First-principles data

N substituting for O, with extra H, close to the interface of amorphous Al2O3 with bixbyite-type In2O3(001), 2.5 Å deep in bixbyite-phase In2O3, relative to interface 1 by TASK (remark: one site in one model; one charge is only metastable; the passivant doesn't stay bonded at the defect; its depth differs with its charge; the same calculation in HSE06 missed its lab check) → +2/+1 transition level above the VBM of bixbyite In2O3 -0.44 eV
2H-WS2 (P63/mmc), La on W's site by r²SCAN+rVV10 with HSE06 band edges (remark: not converged with the cell's size; less sure for a partly filled d or f shell; a charge may not be stable; this method missed its lab check) → (2-/3-) charge transition level above the VBM 1.46 eV, (2-/3-) charge transition level below the CBM 0.12 eV
Mo(110) slab with a p(2×1) array of O adatoms in threefold-coordinated hollows (½ monolayer), N atom (in C3H3N2; bonded to 2 C, and to 2 Mo of the surface) of reacted imidazole (split into C3H3N2 (on Mo) and H (on Mo)), surface coverage 0.89 nm⁻² by PBEsol ΔSCF on r²SCAN+rVV10 geometries (remark: not checked against measurements; other products may be lower) → core-level N 1s binding-energy shift (relative to N bonded to 2 C in gaseous imidazole, after adding the adsorbate-free surface's work function) -0.06 eV
gaseous MoCl2(OEt)⁻, quintet, anion of: dichloro(ethoxo)molybdenum by ωB97X-D3(BJ) → zero point energy (ZPE) 1.950 eV
gaseous IrI(CO), name: carbonyliodoiridium by PBE0-D3(BJ)//ωB97X-D3(BJ) (remark: not checked against measurements; probably a little low, as the bonds to iodine come out too short) → vertical detachment energy of the anion 3.32 eV
CaTiO3 perovskite, (001) film clamped to the lattice of SrMoO3, space group Pmn21, pseudocubic axes a ≤ b by r²SCAN+rVV10 (remark: not checked against measurements) → average a-axis polar displacement of titanium atoms 0.151 Å, average Ti polar off-centering along b 0.151 Å, average c-axis polar displacement of titanium atoms 0.000 Å
α-cristobalite SiO2(101) surface with 4.9 single silanol groups per nm², N atom (in C7H12NOZr; bonded to 2 C and Zr) of the adsorbed product of the step O-Zr(C5H5)(NMe2)2* + H2O → O-Zr(C5H5)(NMe2)(OH)* + HNMe2 (earlier: ZrCp(NMe2)3 binds at O-H and loses NMe2 as HNMe2), surface coverage 0.61 nm⁻² by r²SCAN ΔSCF on r²SCAN+rVV10 geometries (remark: its lab check passed, but had no case like this; the product may have lower forms) → BE(N 1s) relative to E_vac of the surface prior to adsorption (single-line experimental calibration) 403.44 eV
low-density a-InGaZnO4 (ρ = 5.53 g/cm³), H atom (neighbours Zn at 1.63 Å (which has 4 O), In at 1.98 Å (4 O); nearest O at 2.49 and 2.56 Å) at interstitial H (charge -1; as H on metal; nearest metals Zn at 1.6 Å, In at 2.0 Å, Zn at 3.2 Å, Zn at 3.3 Å and In at 3.7 Å) by HSE06 on r²SCAN geometries (remark: such values missed their lab check, which had only other elements; a learned potential made the glass; usually not the lowest form at this charge) → NQCC C_Q for ²H 0.051 MHz, EFG asymmetry parameter η 0.59
SrTiO3 perovskite, (001) film clamped to the lattice of SrMoO3, space group Ima2, pseudocubic axes a ≤ b by DFT-LDA (remark: the same calculation in r2SCAN+rVV10 missed its lab check; the cell is polar, so this may be a frozen ferroelectric's response; r2SCAN+rVV10 missed a lab check of how strain shifts anatase's soft mode; omits the quantum motion that keeps real SrTiO3 non-polar) → soft TO mode frequency for E ∥ a 36 1/cm, frequency of the soft mode polarized along b 36 1/cm, soft-mode frequency along the c axis 69 1/cm, soft-mode fraction of the ionic dielectric constant along a 0.41, ratio of the soft-mode dielectric strength to the ionic permittivity along b 0.41, fraction of the c-axis ionic permittivity due to the soft mode 0.15
gas-phase dissociation Ti(NEtMe)3⁺ (rearranged) → Ti(NEtMe)2 + NEtMe⁺ (rearranged) by ωB97M-V//ωB97X-D3(BJ) (remark: not checked against measurements) → energy of dissociation at 0 K 3.29 eV
one He atom on free-standing graphene with a six-atom hole (one ring) by transition-state theory on RPBE-D3(0) on r²SCAN+rVV10 geometries (remark: not checked against measurements; rough, by a factor of ten or more; no tunnelling) → log10 of the number of permeation-barrier crossings per pore per second from feed gas at 1 bar and 25 °C 5.5, log10 of the number of permeation-barrier crossings per pore per second from feed gas at 1 bar and 400 °C 6.8
gas-phase reaction Hf(CH3CH2NCH3)4 + SiH3OH → Hf(CH3CH2NCH3)3(OSiH3) + CH3CH2NHCH3, second reactant: a molecular model of a lone silanol, in its smallest model; surface modeled: silica by r²SCAN-D4//ωB97X-D3(BJ) (remark: not checked against measurements) → Δ_rH(298 K) -106.7 kJ mol⁻¹
elementary step Ta(NH2)I2* → Ta(NH2)I* + I* on the N-terminated (10-11) surface of ε-phase TaN by rev-vdW-DF2 (remark: this method puts whole depositions too far uphill) → ΔE of reaction with adsorbates at infinite separation -0.53 eV
gas-phase dissociation HfCl3(OPh)⁻ → HfCl2(OPh)⁻ + Cl by ωB97M-V//ωB97X-D3(BJ) (remark: not checked against measurements) → energy of dissociation at 0 K 5.02 eV
the gas-phase reaction Ti(NMe2)(OH)3 → Ti(NMe2)(OH)2 + OH by r²SCAN-D4//PBE0-D3(BJ) (remark: not checked against measurements) → bond dissociation enthalpy (BDE) at 298 K 456.1 kJ mol⁻¹
SiF2/Ru(0001) by r²SCAN+rVV10//rev-vdW-DF2 (remark: the same calculation in rev-vdW-DF2 missed its lab check on binding energies) → harmonic Gibbs free energy of adsorption at 10 Pa and 200 °C -2.03 eV, harmonic Gibbs free energy of adsorption at 10 Pa and 300 °C -1.78 eV, harmonic Gibbs free energy of adsorption at 10 Pa and 400 °C -1.53 eV
aqueous [Au(NO3)(H2O)], linear, singlet, ligand bound by 1 O; ligand, in any protonation state: nitrate by ωB97M-V/SMD//B3LYP-D4 with 12 explicit outer waters → net intrinsic atomic orbital charge of the outer-sphere water molecules 0.14 e
copper (Fm-3m), Cl randomly substituted for Cu, 2.9 for every 100 atomic sites of the perfect crystal by DFT (PBEsol) → Fermi-level DOS per atom 0.29 states/(eV atom)
dissociation of gaseous Co(SiH3) into Co and SiH3 by ωB97M-V//ωB97X-D3(BJ) (remark: not checked against measurements) → ΔE_diss(0 K) 2.67 eV
dissociation of adsorbed SiCl4 into adsorbed SiCl3 and Cl on the Si-terminated (111) surface of C54-phase TiSi2 with 8.8 preadsorbed Si atoms per nm², in-plane cell area 1.36 nm² by harmonic transition-state theory on RPBE//rev-vdW-DF2 (remark: DFT didn't follow the whole path; the reactant is unbound in this method, so this means little) → log10 of the forward rate coefficient in s⁻¹ at 200 °C 1.6, log10 of the forward rate coefficient in s⁻¹ at 300 °C 3.4, log10 of the forward rate coefficient in s⁻¹ at 400 °C 4.7
He + Zn system (two neutral atoms in free space), lowest electronic state found, relative to the separated-atom limit by scalar-relativistic CCSD(T) (remark: not checked against measurements) → interaction energy at a separation of 0.05 Å 11768.6 eV, interaction energy at a separation of 0.07 Å 7389.2 eV, interaction energy at a separation of 0.1 Å 4340.2 eV, interaction energy at a separation of 0.125 Å 3039.2 eV, interaction energy at a separation of 0.15 Å 2226.9 eV, interaction energy at a separation of 0.2 Å 1287.3 eV
α-In2Se3-like Ga2S3 homobilayer in AbBcA BaCcB registry (bottom layer tetrahedral side down, top layer tetrahedral side up), anion positions in capital letters, lowest atomic plane first by rev-vdW-DF2 (remark: not checked against measurements) → computed bandgap 1.53 eV
porous organosilicate glass (SiCOH) with two methyl groups to three Si (modelled as Si27C18O45H54), reaction Si-CH3 + NH3 → Si-NH2 + CH4 of one molecule with one Si-CH3 bond, at one 1.84 Å bond picked as typical, with the attacked Si bonded to 3 O and 1 C, and the leaving C to 3 H and 1 Si at angles of 111°, 111° and 112° to the bond by rev-vdW-DF2 on r²SCAN+rVV10 geometries (remark: barely checked against measurements; the glass is a bond-switching model; probably about 0.2 eV too low, to judge by coupled cluster on molecules) → transition-state energy relative to the gas-phase molecule and pristine glass 2.21 eV, energy barrier relative to the most stable pre-reaction complex at the bond 2.47 eV
Nb (Im-3m), Re on Nb's site at the top of the slip by 1/2[1-11] on (110) by RPBE on r²SCAN geometries (remark: not checked against measurements) → segregation energy at the site closest to the fault plane (negative = bound) 0.316 eV, E_seg at the most stable site near the fault, negative for binding -0.004 eV